We ran DFT-r2SCAN on MgGa₂ (space group P6₃/mmc, hexagonal) and found that its dip position in the reflection spectrum is 500 nm and its R_min at the reflectivity dip is 70 %.